Relaxed structures from a DFT study of CH3CCH2 adsorbed on Al/Cu-terminated θ-CuAl2(101)

They can include metastable forms and reference structures, such as a clean host or a free molecule. Learned potentials proposed many of the starting structures, and made any amorphous part.

A slab (Al48C3Cu24H5), relaxed in rev-vdW-DF2 with the first 30 atoms held:
80
Lattice="12.0884 0 0 -3.0221 11.6434 0 0 0 22.5" pbc="T T F"
Al 3.979 2.763 6
Al 10.023 2.763 6
Al 0.957 6.644 6
Al 7.001 6.644 6
Al -2.065 10.525 6
Al 3.979 10.525 6
Cu 0 1.254 6.348
Cu 6.044 1.254 6.348
Cu 3.022 5.135 6.348
Cu 9.066 5.135 6.348
Cu 0 9.016 6.348
Cu 6.044 9.016 6.348
Al 0.957 3.626 6.696
Al 7.001 3.626 6.696
Al 3.979 7.507 6.696
Al 10.023 7.507 6.696
Al 0.957 11.388 6.696
Al 7.001 11.388 6.696
Al 2.065 1.235 7.896
Al 8.11 1.235 7.896
Al -0.957 5.116 7.896
Al 5.088 5.116 7.896
Al 2.065 8.997 7.896
Al 8.11 8.997 7.896
Cu 3.022 3.607 8.244
Cu 9.066 3.607 8.244
Cu 0 7.488 8.244
Cu 6.044 7.488 8.244
Cu 3.022 11.369 8.244
Cu 9.066 11.369 8.244
Al 5.081 2.091 8.595
Al 11.111 2.075 8.593
Al 2.065 5.974 8.588
Al 8.097 5.954 8.592
Al -0.961 9.845 8.615
Al 5.04 9.832 8.588
Al 0.96 3.577 9.746
Al 7.006 11.318 9.746
Al 0.964 11.372 9.732
Al 7.024 3.56 9.762
Al 10.032 7.442 9.761
Al 3.981 7.452 9.823
Cu 9.048 2.034 10.142
Cu 2.999 2.057 10.123
Cu -0.016 5.933 10.149
Cu 6.037 5.909 10.136
Cu 9.053 9.804 10.145
Cu 2.978 9.802 10.207
Al 0.931 0.526 10.485
Al 6.989 0.483 10.522
Al 4.036 4.341 10.48
Al 10.02 4.373 10.504
Al 7.045 8.221 10.497
Al 0.976 8.263 10.499
Al 5.1 9.745 11.54
Al 2.064 5.829 11.558
Al 5.004 1.958 11.7
Al 11.071 2.013 11.663
Al 8.054 5.863 11.659
Al -1.019 9.787 11.666
Cu 9.1 0.413 12.023
Cu 2.949 0.487 12.003
Cu 0.016 4.323 12.027
Cu 6.084 4.258 12.034
Cu 9.094 8.186 12.038
Cu 3.092 8.141 12.161
Al 1.651 2.558 12.345
Al -1.395 6.369 12.346
Al 7.724 10.279 12.343
Al 1.603 10.459 12.296
Al 7.706 2.475 12.351
Al 4.735 6.317 12.356
H 1.075 7.819 13.752
C 2.451 9.496 13.814
C 2.024 8.222 14.121
H 4.165 10.839 14.087
C 3.542 10.125 14.648
H 2.495 7.646 14.928
H 4.204 9.37 15.106
H 3.068 10.698 15.465

A slab (Al48C3Cu24H5), relaxed in rev-vdW-DF2 with the first 30 atoms held:
80
Lattice="12.0884 0 0 -3.0221 11.6434 0 0 0 22.5" pbc="T T F"
Al 3.979 2.763 6
Al 10.023 2.763 6
Al 0.957 6.644 6
Al 7.001 6.644 6
Al -2.065 10.525 6
Al 3.979 10.525 6
Cu 0 1.254 6.348
Cu 6.044 1.254 6.348
Cu 3.022 5.135 6.348
Cu 9.066 5.135 6.348
Cu 0 9.016 6.348
Cu 6.044 9.016 6.348
Al 0.957 3.626 6.696
Al 7.001 3.626 6.696
Al 3.979 7.507 6.696
Al 10.023 7.507 6.696
Al 0.957 11.388 6.696
Al 7.001 11.388 6.696
Al 2.065 1.235 7.896
Al 8.11 1.235 7.896
Al -0.957 5.116 7.896
Al 5.088 5.116 7.896
Al 2.065 8.997 7.896
Al 8.11 8.997 7.896
Cu 3.022 3.607 8.244
Cu 9.066 3.607 8.244
Cu 0 7.488 8.244
Cu 6.044 7.488 8.244
Cu 3.022 11.369 8.244
Cu 9.066 11.369 8.244
Al 5.069 2.079 8.589
Al 11.12 2.091 8.59
Al 2.05 5.953 8.588
Al 8.118 5.977 8.602
Al -1.004 9.835 8.569
Al 5.085 9.846 8.608
Al 7.009 3.57 9.748
Al 0.961 11.322 9.735
Al 7.011 11.365 9.734
Al 0.979 3.554 9.759
Al 3.992 7.435 9.757
Al 10.045 7.456 9.832
Cu 3.005 2.03 10.14
Cu 9.045 2.05 10.127
Cu -0.008 5.899 10.136
Cu 6.035 5.925 10.148
Cu 3.008 9.799 10.137
Cu 9.024 9.808 10.205
Al 0.937 0.485 10.525
Al 6.985 0.518 10.483
Al 10.06 4.343 10.477
Al 3.981 4.364 10.498
Al 1.012 8.204 10.495
Al 7.043 8.239 10.52
Al -0.914 9.768 11.464
Al 8.094 5.836 11.612
Al 5.026 9.776 11.624
Al 5.032 1.999 11.656
Al 11.047 1.96 11.699
Al 2.008 5.851 11.656
Cu 3.059 0.412 12.022
Cu 9.01 0.467 12.005
Cu 0.04 4.247 12.03
Cu 6.06 4.307 12.026
Cu 3.054 8.175 12.03
Cu 9.18 8.144 12.163
Al 1.656 2.464 12.349
Al 7.697 2.54 12.342
Al 4.641 6.345 12.339
Al 1.683 10.271 12.332
Al 7.633 10.389 12.299
Al -1.343 6.26 12.365
C 8.218 9.235 13.822
H -1.803 9.895 13.878
H 6.395 8.034 13.956
C 9.539 9.158 14.194
C 7.205 8.424 14.593
H 9.867 8.491 15.003
H 7.673 7.576 15.122
H 6.722 9.069 15.347

A slab (Al48C3Cu24H5), relaxed in rev-vdW-DF2 with the first 30 atoms held:
80
Lattice="12.0884 0 0 -3.0221 11.6434 0 0 0 22.5" pbc="T T F"
Al 3.979 2.763 6
Al 10.023 2.763 6
Al 0.957 6.644 6
Al 7.001 6.644 6
Al -2.065 10.525 6
Al 3.979 10.525 6
Cu 0 1.254 6.348
Cu 6.044 1.254 6.348
Cu 3.022 5.135 6.348
Cu 9.066 5.135 6.348
Cu 0 9.016 6.348
Cu 6.044 9.016 6.348
Al 0.957 3.626 6.696
Al 7.001 3.626 6.696
Al 3.979 7.507 6.696
Al 10.023 7.507 6.696
Al 0.957 11.388 6.696
Al 7.001 11.388 6.696
Al 2.065 1.235 7.896
Al 8.11 1.235 7.896
Al -0.957 5.116 7.896
Al 5.088 5.116 7.896
Al 2.065 8.997 7.896
Al 8.11 8.997 7.896
Cu 3.022 3.607 8.244
Cu 9.066 3.607 8.244
Cu 0 7.488 8.244
Cu 6.044 7.488 8.244
Cu 3.022 11.369 8.244
Cu 9.066 11.369 8.244
Al 5.069 2.079 8.589
Al 11.12 2.091 8.59
Al 2.049 5.953 8.588
Al 8.118 5.977 8.602
Al -1.004 9.835 8.569
Al 5.085 9.846 8.608
Al 7.009 3.571 9.748
Al 0.961 11.322 9.735
Al 7.011 11.365 9.734
Al 0.979 3.554 9.759
Al 3.992 7.435 9.757
Al 10.045 7.456 9.833
Cu 3.005 2.03 10.14
Cu 9.045 2.05 10.127
Cu -0.009 5.899 10.136
Cu 6.035 5.925 10.148
Cu 3.008 9.799 10.137
Cu 9.024 9.808 10.206
Al 0.937 0.485 10.525
Al 6.985 0.518 10.483
Al 10.06 4.343 10.477
Al 3.981 4.364 10.498
Al 1.012 8.204 10.495
Al 7.043 8.239 10.52
Al -0.914 9.768 11.464
Al 8.094 5.837 11.612
Al 5.026 9.776 11.624
Al 5.032 1.999 11.656
Al 11.047 1.96 11.699
Al 2.008 5.851 11.656
Cu 3.059 0.412 12.022
Cu 9.01 0.467 12.005
Cu 0.04 4.247 12.03
Cu 6.06 4.307 12.026
Cu 3.053 8.175 12.03
Cu 9.18 8.145 12.164
Al 1.656 2.464 12.349
Al 7.697 2.54 12.342
Al 4.641 6.345 12.339
Al 1.683 10.271 12.332
Al 7.632 10.388 12.299
Al -1.343 6.261 12.365
C 8.217 9.235 13.823
H -1.805 9.898 13.879
H 6.395 8.032 13.957
C 9.538 9.16 14.195
C 7.204 8.424 14.593
H 9.866 8.493 15.004
H 7.673 7.577 15.124
H 6.72 9.07 15.347

A slab (Al48C3Cu24H5), relaxed in rev-vdW-DF2 with the first 30 atoms held:
80
Lattice="12.0884 0 0 -3.0221 11.6434 0 0 0 22.5" pbc="T T F"
Al 3.979 2.763 6
Al 10.023 2.763 6
Al 0.957 6.644 6
Al 7.001 6.644 6
Al -2.065 10.525 6
Al 3.979 10.525 6
Cu 0 1.254 6.348
Cu 6.044 1.254 6.348
Cu 3.022 5.135 6.348
Cu 9.066 5.135 6.348
Cu 0 9.016 6.348
Cu 6.044 9.016 6.348
Al 0.957 3.626 6.696
Al 7.001 3.626 6.696
Al 3.979 7.507 6.696
Al 10.023 7.507 6.696
Al 0.957 11.388 6.696
Al 7.001 11.388 6.696
Al 2.065 1.235 7.896
Al 8.11 1.235 7.896
Al -0.957 5.116 7.896
Al 5.088 5.116 7.896
Al 2.065 8.997 7.896
Al 8.11 8.997 7.896
Cu 3.022 3.607 8.244
Cu 9.066 3.607 8.244
Cu 0 7.488 8.244
Cu 6.044 7.488 8.244
Cu 3.022 11.369 8.244
Cu 9.066 11.369 8.244
Al 5.068 2.08 8.583
Al 11.119 2.089 8.582
Al 2.026 5.959 8.591
Al 8.108 5.968 8.593
Al -0.985 9.837 8.599
Al 5.08 9.844 8.605
Al 7.009 3.56 9.747
Al 3.976 7.426 9.748
Al 0.971 11.33 9.738
Al 7.04 11.354 9.741
Al 0.96 3.568 9.759
Al 10.044 7.476 9.8
Cu 2.995 2.033 10.135
Cu 9.043 2.032 10.135
Cu 6.016 5.906 10.133
Cu 3.002 9.786 10.129
Cu -0.037 5.936 10.165
Cu 9.067 9.787 10.189
Al 7.008 0.486 10.487
Al 10.04 4.334 10.459
Al 3.971 4.363 10.499
Al 7.024 8.206 10.492
Al 0.897 8.293 10.55
Al 0.982 0.416 10.558
Al 5.048 1.991 11.634
Al 11.076 1.968 11.637
Al 8.025 5.792 11.632
Al 2.007 5.871 11.63
Al 5.001 9.74 11.663
Al -0.962 9.775 11.841
Cu 3.089 0.447 12.029
Cu 9.059 0.425 12.017
Cu 0.024 4.272 12.034
Cu 6.036 4.283 12.027
Cu 3.03 8.168 12.019
Cu 9.029 8.1 12.155
Al 7.582 10.223 12.236
Al 1.648 2.477 12.336
Al 7.697 2.507 12.334
Al -1.474 6.22 12.32
Al 4.665 6.372 12.333
Al 1.748 10.333 12.313
C -1.826 9.097 13.514
H 9.015 10.803 13.721
C 8.957 9.69 13.808
H -0.223 7.863 14.348
C -1.113 8.43 14.664
H 8.467 9.418 14.756
H -1.769 7.758 15.247
H -0.764 9.219 15.358
